Sn3PbGe4Si4 (P1, no. 1) by PET-MAD-S 1.6 (machine-learned potential) => formation energy from the elements 0.13 eV atom⁻¹
WMoS4 (P-6m2, no. 187), molybdenum-site niobium (Nb_Mo), 1 of 4 replaced by r²SCAN (remark: doubtful: it includes the strain energy of another functional's geometry) => ΔE_sub -0.43 eV